Relaxed structures from a DFT study of an O vacancy near the interface of amorphous La2O3 on amorphous SiO2

They can include metastable forms and reference structures, such as a clean host or a free molecule. Learned potentials proposed many of the starting structures, and made any amorphous part.

A periodic cell (La36O123Si35, charge +2), relaxed in HSE06:
194
Lattice="11 0 0 0 11 0 0 0 26.0342" pbc="T T T"
La 4.938 10.475 0.017
Si 1.371 3.863 0.074
O 5.674 8.147 0.263
O 0.946 8.192 0.268
La 1.345 0.811 0.448
O 7.407 10.821 0.58
O 9.963 0.442 0.841
La 8.752 3.017 0.771
O 2.745 3.34 0.837
O 0.128 3.239 0.907
La 10.375 6.455 0.872
O 3.059 10.373 1.098
La 2.819 7.204 1.376
O 6.013 3.429 1.569
O 8.848 5.006 2.207
O 5.414 10.705 2.45
O 0.956 6.234 2.579
La 7.27 9.127 2.565
La 6.493 5.487 2.721
O 9.55 8.442 2.681
O 1.27 0.773 2.919
O 8.548 2.063 2.878
O 4.143 5.905 2.932
La 2.773 4.055 3.233
La 10.067 0.062 3.289
La 6.279 1.761 3.345
La 3.23 10.624 3.415
O 2.687 8.384 3.451
O 6.371 7.619 4.071
O 3.767 2.23 4.176
La 9.637 3.948 4.211
La 0.194 7.618 4.25
O 6.855 4.216 4.471
O 7.952 10.263 4.505
O 1.027 3.817 4.725
O 10.223 1.719 5.024
La 3.999 7.252 4.994
O 0.284 9.864 5.086
La 1.475 1.652 5.441
O 6.403 1.65 5.622
O 3.581 5.06 5.612
O 10.039 5.788 5.691
La 7.349 8.522 6.147
O 3.083 10.637 6.144
La 5.363 3.626 6.18
O 1.763 7.466 6.235
La 8.431 0.971 6.314
La 1.45 5.143 6.732
O 5.215 8.15 6.958
La 1.297 9.618 7.044
O 1.609 2.742 7.499
O 8.761 3.038 7.601
O 7.312 10.367 7.664
O 10.541 0.225 7.849
La 8.873 5.586 7.835
O 8.769 7.897 7.89
La 4.843 10.582 7.858
O 6.325 4.984 7.996
O 5.136 2.062 8.241
O 10.973 5.035 8.65
La 10.64 2.46 8.901
O 2.946 5.19 8.853
La 4.847 6.651 8.98
O 2.886 0.146 9.246
La 3.16 2.615 9.212
La 9.232 9.834 9.157
La 7.083 2.957 9.258
O 4.86 9.025 9.767
O 8.899 1.37 10.066
O 8.405 4.676 10.16
La 1.277 5.654 10.438
O 0.244 8.877 10.479
O 1.272 3.188 10.722
La 2.642 9.512 10.862
O 6.015 6.607 11.141
O 3.062 7.13 11.096
O 4.026 3.54 11.435
O 8.377 9.8 11.368
O 6.437 2.232 11.532
La 6.253 8.874 11.64
La 8.504 1.147 12.215
La 7.977 5.369 12.154
Si 5.295 3.036 12.327
O 4.6 10.479 12.39
O 10.609 6.251 12.611
La 10.242 8.761 12.572
La 1.989 2.727 12.781
La 4.277 6.099 12.772
O 5.883 4.354 13.041
O 0.191 1.428 13.073
O 1.875 5.043 13.088
O 1.535 9.679 13.056
O 8.821 3.341 13.203
O 8.144 7.635 13.295
O 4.513 2 13.369
Si 4.635 0.39 13.705
Si 0.514 5.622 13.789
O 5.662 7.723 13.843
O 9.531 10.682 13.891
Si 10.623 0.73 14.434
O 3.256 0.18 14.533
O 6.031 0.213 14.537
Si 2.01 10.129 14.524
O 10.789 4.396 14.581
Si 7.12 7.756 14.557
Si 9.447 3.447 14.679
O 0.94 6.765 14.888
O 9.922 1.99 15.236
O 2.519 8.803 15.31
O 0.803 10.955 15.26
O 3.512 6.267 15.367
O 7.356 9.13 15.389
O 8.312 4.099 15.644
O 7.416 6.55 15.606
Si 2.227 7.282 15.725
Si 6.681 10.506 15.872
O 5.671 4.731 16.134
Si 7.263 5.125 16.339
O 7.772 0.46 16.594
Si 4.25 5.357 16.57
O 3.141 4.236 16.927
O 5.47 10.231 16.895
O 2.093 7.256 17.33
O 0.975 2.862 17.705
O 4.494 6.375 17.796
O 7.627 5.163 17.925
Si 8.265 1.163 17.972
O 9.873 1.339 18.068
O 7.563 2.609 18.169
Si 2.384 3.5 18.164
Si 3.35 7.386 18.371
Si 5.178 9.852 18.435
O 3.909 8.874 18.455
O 3.401 2.347 18.637
Si 10.752 2.534 18.729
O 9.774 3.824 18.881
Si 8.157 3.95 18.873
O 6.495 9.127 19.078
O 4.806 0.19 19.256
O 7.825 0.315 19.255
O 1.968 4.534 19.344
Si 3.755 1.277 19.791
O 2.912 6.904 19.817
Si 7.596 9.915 19.983
O 0.365 2.156 20.186
O 9.043 9.221 20.216
O 2.417 0.518 20.281
O 7.659 4.086 20.405
Si 2.509 5.509 20.511
O 4.407 2.13 21.007
Si 1.091 1.007 21.082
O 3.816 4.771 21.088
O 0.347 8.228 21.156
O 0.023 10.816 21.186
Si 10.255 9.41 21.299
O 6.859 10.196 21.387
O 1.487 5.945 21.697
Si 4.4 3.497 21.86
Si 7.459 3.851 21.987
Si 1.354 7.5 22.196
O 2.88 8.103 22.2
O 5.879 3.865 22.347
O 1.631 1.556 22.512
O 8.023 2.415 22.517
O 9.553 9.367 22.741
O 8.115 5.046 22.839
Si 6.321 10.125 22.871
O 4.768 9.719 23.061
O 3.537 3.286 23.22
Si 3.882 8.398 23.411
O 6.398 0.572 23.594
O 0.837 7.785 23.7
O 7.173 9.059 23.735
Si 2.462 2.158 23.771
O 4.918 7.23 23.805
Si 7.558 1.69 23.901
Si 8.748 8.721 23.949
O 8.965 7.147 24.1
Si 8.274 5.693 24.309
O 8.806 0.913 24.605
O 1.378 2.961 24.695
O 0.956 10.352 24.733
O 3.352 1.283 24.801
O 3.041 8.705 24.777
Si 1.34 8.835 24.885
O 6.97 2.717 24.971
O 6.825 5.957 25.042
O 9.182 4.908 25.344
Si 5.496 6.877 25.303
O 9.196 9.354 25.363
La 4.858 3.592 25.668
Si 8.84 10.859 25.885
O 1.355 5.443 25.971
O 4.485 5.849 26.024

A periodic cell (La36O123Si35, charge -1, net moment 1 μB), relaxed in HSE06:
194
Lattice="11 0 0 0 11 0 0 0 26.0342" pbc="T T T"
Si 1.367 3.883 0.091
La 4.882 10.47 0.089
O 5.67 8.121 0.272
O 0.981 8.199 0.331
La 1.307 0.87 0.499
O 7.389 10.797 0.565
O 9.952 0.41 0.835
La 8.726 3.025 0.804
O 0.115 3.233 0.876
O 2.72 3.327 0.867
La 10.33 6.489 0.94
O 3.013 10.52 1.112
La 2.825 7.053 1.448
O 6.119 3.32 1.529
O 8.83 4.942 2.252
O 5.385 10.643 2.421
O 9.391 8.196 2.51
La 7.167 9.008 2.509
O 0.907 6.255 2.637
O 8.578 2.029 2.838
La 6.476 5.372 2.77
O 1.231 0.854 2.943
O 4.094 5.673 2.94
La 10.025 0.002 3.297
O 3.082 8.368 3.332
La 6.324 1.611 3.389
La 2.694 3.806 3.383
La 3.154 10.664 3.498
O 6.38 7.473 4.042
O 4.02 2.144 4.053
La 9.494 3.806 4.334
La 10.895 7.443 4.304
O 7.888 10.187 4.403
O 6.894 4.103 4.499
O 0.215 9.684 4.847
O 0.919 3.612 4.879
La 3.991 7.103 4.968
O 10.036 1.552 5.052
O 3.532 4.838 5.591
O 6.434 1.554 5.67
O 9.894 5.708 5.681
La 1.163 1.438 5.836
O 1.715 7.254 5.948
La 7.396 8.519 6.087
O 2.854 10.691 6.055
La 5.351 3.511 6.199
La 8.421 0.933 6.524
La 1.413 5.057 6.746
O 5.222 8.14 6.885
La 1.146 9.281 7.01
O 8.749 3.108 7.513
O 9.195 8.061 7.503
O 10.625 0.185 7.711
O 1.491 2.743 7.71
O 7.263 10.228 7.651
La 4.749 10.385 7.788
La 8.835 5.703 7.892
O 6.259 4.956 8.045
O 5.01 1.987 8.228
O 10.922 5.194 8.607
O 2.768 9.337 8.564
O 2.893 5.317 8.826
La 10.539 2.741 9.13
La 4.726 6.802 9.07
La 7.017 2.954 9.195
La 9.28 9.782 9.191
La 3.181 2.887 9.325
O 5.109 9.185 9.877
O 8.83 1.336 9.963
O 8.59 4.453 10.094
La 1.18 5.872 10.481
O 0.181 8.931 10.474
O 1.178 3.553 10.687
O 2.653 1.071 10.791
La 2.503 9.645 10.768
O 5.952 6.546 11.138
O 3.075 7.197 11.103
O 6.561 2.512 11.497
O 4.136 3.774 11.478
O 8.435 9.934 11.452
La 6.383 8.834 11.646
La 7.993 5.387 12.016
La 8.507 1.191 12.189
Si 5.38 3.183 12.366
La 2.1 2.445 12.512
O 10.716 6.27 12.631
La 10.184 8.747 12.605
La 4.232 6.085 12.775
O 0.024 1.494 12.918
O 1.466 9.556 13.05
O 8.838 3.437 13.216
O 5.95 4.458 13.169
O 1.935 4.965 13.183
O 4.659 2.026 13.282
O 8.15 7.582 13.375
Si 4.938 0.354 13.455
Si 0.598 5.609 13.822
O 5.65 7.736 13.866
O 9.573 10.701 13.98
O 3.406 0.078 14.115
Si 10.655 0.819 14.355
Si 2.094 10.169 14.386
Si 7.09 7.755 14.592
O 6.083 0.414 14.698
Si 9.46 3.527 14.686
O 10.734 4.546 14.701
O 1.02 6.813 14.893
O 0.997 0.19 15.075
O 9.981 2.066 15.216
O 2.542 8.92 15.343
O 3.567 6.368 15.431
O 7.324 9.157 15.391
O 8.292 4.102 15.688
O 7.371 6.597 15.709
Si 2.269 7.386 15.726
Si 6.696 10.544 15.904
O 5.661 4.744 16.225
Si 7.258 5.139 16.367
Si 4.26 5.427 16.612
O 7.831 0.385 16.712
O 5.481 10.233 16.935
O 3.128 4.326 16.979
O 2.118 7.37 17.343
O 1.001 2.885 17.745
O 4.495 6.422 17.868
Si 8.311 1.158 18.031
O 7.64 5.17 17.963
O 9.92 1.346 18.114
O 7.601 2.604 18.194
Si 2.406 3.538 18.187
Si 3.348 7.443 18.407
Si 5.214 9.884 18.471
O 3.436 2.378 18.625
O 3.941 8.913 18.573
Si 10.78 2.554 18.76
O 9.799 3.839 18.913
Si 8.178 3.955 18.886
O 6.548 9.172 19.098
O 4.858 0.236 19.29
O 7.894 0.37 19.367
O 1.987 4.521 19.415
Si 3.793 1.324 19.791
O 2.847 6.94 19.831
Si 7.636 9.941 20.024
O 0.383 2.175 20.225
O 9.079 9.229 20.241
O 2.456 0.563 20.283
O 7.679 4.079 20.419
Si 2.518 5.54 20.547
O 4.425 2.201 20.999
Si 1.129 1.026 21.099
O 3.862 4.852 21.107
O 0.344 8.217 21.215
O 0.085 10.81 21.186
Si 10.282 9.426 21.33
O 6.88 10.18 21.421
O 1.5 5.946 21.749
Si 4.422 3.557 21.871
Si 7.485 3.836 21.999
O 2.878 8.109 22.235
Si 1.357 7.5 22.26
O 5.906 3.893 22.354
O 1.658 1.568 22.529
O 8.026 2.383 22.502
O 8.174 5.013 22.84
O 9.561 9.433 22.76
Si 6.324 10.116 22.899
O 4.772 9.706 23.053
O 3.536 3.337 23.205
Si 3.883 8.403 23.446
O 6.387 0.571 23.595
O 7.181 9.045 23.744
Si 2.482 2.203 23.784
O 4.9 7.217 23.823
O 0.855 7.791 23.761
Si 7.561 1.675 23.901
Si 8.763 8.724 23.944
O 9.006 7.151 23.994
Si 8.316 5.708 24.294
O 8.797 0.873 24.59
O 1.394 3.014 24.683
O 3.387 1.34 24.799
O 3.06 8.735 24.811
O 0.963 10.358 24.763
O 6.983 2.733 24.935
O 6.873 6.013 24.997
Si 1.358 8.851 24.957
Si 5.513 6.856 25.308
O 9.204 4.947 25.353
O 9.196 9.325 25.37
La 4.856 3.51 25.753
Si 8.826 10.836 25.89
O 1.364 5.458 26
O 4.547 5.787 26.023

A periodic cell (La72O247Si70, charge +2), relaxed in HSE06:
389
Lattice="11 11 0 -11 11 0 0 0 26.0342" pbc="T T T"
O 1.275 5.49 0.021
La -5.961 10.428 0.04
Si 1.433 14.882 0.041
O 4.61 16.766 0.036
La 4.856 10.478 0.105
Si 1.259 3.916 0.205
O -5.275 8.11 0.256
O 5.61 8.136 0.285
O 0.894 8.22 0.254
O 0.951 19.183 0.325
La 1.333 11.835 0.431
La -9.623 11.839 0.492
O -3.557 10.736 0.597
O 7.401 10.874 0.58
La -2.363 3.049 0.758
O -1.03 11.461 0.813
La -2.145 13.991 0.774
O 0.155 14.266 0.818
O 2.651 3.374 0.911
La -0.748 6.543 0.883
O 9.974 11.439 0.851
O 2.752 14.338 0.877
La -0.657 17.436 0.892
O -7.846 10.54 1.046
O 0.045 3.318 1.099
O 2.952 10.332 1.108
La 2.735 7.189 1.379
La 2.825 18.032 1.36
O 6.148 14.244 1.509
O -5.402 14.491 1.75
O -2.28 5.073 2.133
O -2.171 15.871 2.246
O 5.297 10.716 2.426
La 7.223 9.096 2.466
O -5.486 10.633 2.463
O -1.678 19.018 2.459
O 0.737 6.165 2.636
O -1.399 8.478 2.629
La -3.714 9.013 2.62
O 0.952 17.13 2.58
La -4.49 16.557 2.734
La -4.605 5.289 2.816
O 1.181 11.905 2.803
O -2.51 13.043 2.825
O 4.195 6.065 2.92
O 8.659 13.143 2.901
O 4.035 16.693 2.934
O -9.661 11.683 2.969
La 3.117 4.058 3.253
O -8.052 8.33 3.296
La -0.939 11.07 3.255
La 10.099 11.104 3.315
La -4.752 12.753 3.349
O 2.53 8.329 3.405
La -7.686 10.536 3.391
La 2.532 14.979 3.363
La 3.056 10.631 3.479
La 6.474 12.564 3.462
La -0.873 4 3.864
O -4.619 7.456 4.068
O 6.415 7.631 4.075
La 0.266 7.682 4.232
O 7.898 10.482 4.152
O -7.072 13.234 4.329
La -0.139 18.343 4.274
La -1.697 14.879 4.368
O -4.201 15.184 4.433
O 3.344 13.116 4.521
O 6.435 14.867 4.456
O -2.969 10.09 4.584
O 1.323 3.818 4.661
O 0.743 14.894 4.917
O -0.599 1.75 4.997
La -7.054 7.128 4.958
La 4.09 7.418 5.026
O 0.621 10.103 4.952
O -0.951 12.678 4.989
O -0.352 20.49 5.072
La 1.657 1.669 5.485
O -0.869 5.653 5.539
O 3.755 5.14 5.623
O -4.478 12.657 5.598
La 1.233 12.676 5.584
O 3.499 15.941 5.601
O -1.694 17.077 5.631
O 6.293 12.351 5.797
O 3.544 9.946 5.872
O -8.102 10.556 5.862
O 1.623 18.306 6.001
La 7.693 8.323 6.08
O 1.784 7.442 6.222
La -3.645 8.394 6.174
La -5.62 14.563 6.225
La 8.582 11.98 6.316
La 5.144 14.362 6.261
La -2.564 11.832 6.404
La 1.559 5.146 6.703
O -5.824 8.081 6.912
La 1.558 16.107 6.902
La 1.189 20.453 6.924
O 5.558 7.957 6.997
La 1.519 9.596 6.992
O 1.711 2.737 7.545
O 7.567 10.248 7.487
La 5.128 10.467 7.551
O -2.247 14.008 7.558
O -2.247 2.944 7.651
La -2.098 5.448 7.696
O -3.679 10.2 7.663
O 1.608 13.659 7.652
O -2.16 7.771 7.84
La -6.238 10.349 7.805
O -0.429 11.139 7.804
O 10.566 11.237 7.828
O -4.714 4.832 7.994
La -2.219 16.541 7.987
O -2.215 18.813 8.13
O -5.933 12.874 8.247
O -4.714 15.807 8.155
O 5.135 12.883 8.37
O -0.019 5.055 8.522
O -8.312 9.777 8.617
O 2.855 10.725 8.64
O -0.049 16.056 8.668
O 2.972 5.28 8.815
O 2.914 16.502 8.818
La -0.295 2.48 8.941
La 4.928 6.627 8.97
La -6.116 6.676 9.034
La -0.409 13.575 8.999
La -1.681 9.724 9.136
La 9.31 9.827 9.219
La -7.764 13.802 9.313
La -3.948 13.761 9.258
La 7.064 13.934 9.293
La 3.124 13.04 9.395
O -5.887 9.049 9.787
O 5.011 9.102 9.86
O -2.116 12.259 10.044
O -2.555 4.631 10.129
O 8.946 12.35 10.092
O -2.477 15.393 10.19
La 1.218 5.787 10.381
O 0.303 8.737 10.431
La 1.348 16.692 10.491
O 1.182 3.498 10.623
O 1.259 14.272 10.648
O 0.161 19.889 10.613
La 2.606 9.57 10.69
O -8.392 12.089 10.821
La -8.378 9.666 10.851
O 6.196 6.552 11.076
O 3.177 7.128 11.099
O -4.905 6.583 11.165
O 3.144 18.152 11.21
O -2.475 9.741 11.408
O 8.383 9.784 11.436
O 2.871 11.809 11.375
O 4.103 14.558 11.537
O -6.81 14.716 11.463
La 6.357 8.719 11.606
O -4.469 13.274 11.581
La -4.681 8.86 11.665
O 6.371 13.042 11.718
La -2.933 5.401 12.117
La -2.93 16.245 12.143
La -2.433 12.072 12.217
La 8.594 12.131 12.239
Si -5.614 14.081 12.378
Si 5.373 14.089 12.403
La 2.013 2.447 12.489
O -6.228 10.45 12.469
O -0.322 6.22 12.585
La -0.703 8.695 12.609
La 1.982 13.507 12.605
O -0.359 17.202 12.614
La 4.235 5.992 12.734
La -0.726 19.733 12.663
La 4.299 17.086 12.798
O -0.024 12.389 12.909
O 1.639 9.494 13.016
O 6.049 15.384 13.042
O 0.034 1.43 13.076
O 1.927 4.953 13.103
O -9.504 9.689 13.132
O -5.006 15.371 13.134
O 1.91 15.98 13.104
O -2.174 3.357 13.209
O -2.171 14.271 13.297
O -2.847 18.537 13.315
O -2.785 7.631 13.39
O -6.428 13.023 13.354
Si -6.306 11.421 13.723
O 4.61 13.233 13.735
Si 0.582 5.557 13.764
O 5.658 7.736 13.833
Si 0.567 16.579 13.789
O -5.297 7.7 13.878
O 9.496 10.667 14.046
O -1.294 10.542 14.069
O 3.64 10.821 14.292
Si 4.845 11.785 14.257
Si 2.146 10.042 14.405
Si -0.282 11.735 14.378
Si -0.41 0.761 14.493
Si 7.112 7.666 14.545
O -7.709 11.196 14.514
O -0.26 4.469 14.635
Si -3.859 7.771 14.604
Si -8.984 10.182 14.559
O -4.95 11.308 14.639
O 6.3 11.318 14.621
O -0.22 15.437 14.645
Si -1.561 3.479 14.686
Si -1.496 14.416 14.742
O 1.008 6.755 14.839
O 0.971 17.781 14.86
O 1.17 11.206 15.003
O -1.105 2.032 15.297
O -10.159 11.068 15.289
O -0.915 12.973 15.262
O 3.564 6.256 15.374
O 2.526 8.816 15.38
O -8.509 8.866 15.395
O 7.381 9.038 15.411
O -3.672 9.164 15.431
O 3.522 17.327 15.393
O -2.738 4.108 15.633
O -3.603 17.478 15.618
O -3.588 6.598 15.699
Si 2.263 7.255 15.711
Si 2.218 18.324 15.733
O -2.633 15.024 15.753
Si -4.312 10.548 15.931
Si 6.865 10.426 15.961
O 5.644 15.752 16.144
O -5.306 15.656 16.175
Si -3.756 5.142 16.34
Si -3.718 16.059 16.375
Si 4.288 5.329 16.57
O -3.186 11.476 16.642
Si 4.234 16.402 16.583
O 5.504 10.318 16.828
O 7.939 11.297 16.757
O 3.175 4.222 16.948
O 3.117 15.282 16.939
O -5.505 10.306 16.99
O 2.129 7.227 17.321
O 2.078 18.258 17.346
O 1.033 2.834 17.746
O 0.903 13.971 17.749
O 4.538 6.361 17.791
O 4.482 17.394 17.831
O -3.393 5.143 17.927
Si -2.737 12.178 18.025
O -3.393 16.154 17.976
Si 8.355 12.131 18.09
O -1.132 12.381 18.144
O 7.631 13.573 18.144
O -1.046 1.301 18.182
Si 2.427 3.508 18.192
O -3.466 13.607 18.238
Si 2.354 14.542 18.166
Si 3.397 7.383 18.34
O 3.966 8.878 18.367
Si 5.204 9.889 18.375
Si 3.331 18.408 18.386
O -7.11 8.898 18.465
Si -5.841 9.879 18.503
O 3.335 13.315 18.542
O -7.565 13.374 18.726
Si -0.198 2.557 18.763
O -1.183 3.846 18.809
Si -2.801 3.941 18.833
Si -0.275 13.588 18.806
O 6.563 9.201 18.958
O -1.289 14.836 19.04
Si -2.908 14.951 18.96
O -4.538 9.132 19.155
O 4.805 11.219 19.19
O 1.988 4.582 19.332
O -3.187 11.317 19.295
O -6.234 11.185 19.373
O 7.856 11.377 19.414
O 2.019 15.534 19.401
Si 3.742 12.301 19.731
O 2.964 6.955 19.804
O 2.893 17.937 19.838
Si -7.268 12.298 19.892
Si -3.415 9.921 20.027
Si 7.603 9.908 20
O -1.962 9.227 20.226
O 9.052 9.216 20.219
O 0.405 13.187 20.228
O 0.361 2.241 20.254
O 2.436 11.519 20.262
O -3.264 4.068 20.368
O -8.626 11.569 20.373
Si 2.546 5.557 20.491
O -3.481 15.072 20.474
Si 2.522 16.546 20.554
O 4.407 13.204 20.894
O 3.862 4.813 21.045
O 0.353 8.244 21.142
Si 1.122 12.008 21.09
O -6.643 13.151 21.125
Si 1.037 1.065 21.152
O 0.039 10.828 21.163
O 3.834 15.841 21.16
O 0.362 19.278 21.197
O -0.034 21.868 21.211
Si -0.737 9.426 21.293
Si -0.755 20.436 21.324
O 6.773 10.021 21.366
O -4.124 10.226 21.44
O 1.521 5.98 21.674
O 1.467 16.969 21.717
Si 4.448 14.52 21.828
Si -3.471 3.845 21.946
Si -6.683 14.553 21.924
Si -3.648 14.864 22.068
Si 1.363 7.527 22.189
O 2.881 8.151 22.197
Si 1.345 18.519 22.242
O 2.883 19.087 22.249
O 5.944 14.854 22.259
O 1.692 12.523 22.517
O 8.11 13.418 22.472
O -5.218 14.87 22.495
O 1.507 1.622 22.596
O -3.074 13.44 22.614
O -1.434 9.398 22.735
O -1.488 20.373 22.748
O -2.825 5.052 22.782
Si -4.678 10.103 22.914
Si 6.301 10.115 22.878
O -2.971 16.082 22.865
O -6.221 9.668 23.103
O 4.741 9.761 23.106
O 3.326 3.461 23.203
O 3.633 14.226 23.196
Si 3.868 8.426 23.429
Si -7.115 8.354 23.467
O 6.443 11.604 23.47
O 0.833 7.792 23.686
O -3.8 9.036 23.747
O -4.648 11.539 23.668
O 0.822 18.802 23.741
O -6.092 7.172 23.841
O 4.914 7.258 23.795
O 7.149 9.085 23.78
Si 7.596 12.7 23.845
Si 2.534 13.138 23.764
Si -8.671 13.296 23.824
Si -2.217 8.711 23.936
O -1.972 7.14 24.047
Si 8.724 8.738 23.977
Si -3.508 12.676 23.988
O -2.074 18.161 24.121
Si -2.661 5.681 24.262
Si -2.783 16.716 24.341
O -2.225 11.89 24.61
O 8.814 11.927 24.6
O 0.953 10.366 24.684
O 1.468 13.985 24.659
O 1.233 3.022 24.804
O -7.952 8.663 24.83
O 3.017 8.695 24.791
O -10.004 10.352 24.786
O 3.399 12.271 24.82
O -7.696 12.466 24.802
Si 1.317 8.85 24.879
O 6.974 13.75 24.867
Si 1.35 19.828 24.949
O -4.098 5.968 24.987
O -4.096 13.646 25.113
O -4.218 16.975 25.094
O -1.762 4.888 25.293
Si -5.441 6.827 25.315
Si 5.432 6.879 25.311
O -1.868 15.907 25.343
O -1.758 9.332 25.35
O 9.19 9.38 25.375
La 4.879 14.493 25.73
La -6.258 14.569 25.713
Si -2.145 10.828 25.885
Si 8.841 10.889 25.895
O 1.423 16.454 25.912
O 4.385 5.851 25.967
